When La2SeS [P4/mmm] is calculated with r2SCAN+D3(BJ)-ATM, the cell volume per atom is 26.7 Å³/atom.